Task: estimate the RPBE//rev-vdW-DF2 result for Ti(N(CH3)2)2Cl adsorbed on Si/Ti-terminated C54-TiSi2(131) (axes a < b < c) (remark: the same calculation in rev-vdW-DF2 missed its lab check).
Answer: formation energy (against Ti(s), CH4(g), NH3(g), HCl(g) and H2(g)) 0.50 eV

Task: estimate the r²SCAN with half a core hole result for the mean spectrum of 8 random O atoms in amorphous gallium-zinc oxide (1:5 Ga:Zn) (pristine, quenched model 3, 1 eV broadening, energies calibrated against the measured ZnO peak) (remark: such values missed their lab check; a learned potential made the glass).
Answer: onset of the O K-edge absorption (where the cross-section reaches 0.25 Mb) 532.23 eV, centroid of the O K-edge absorption (over 528 to 548 eV) 538.98 eV and peak energy of the O K-edge absorption (the only peak) 536.7 eV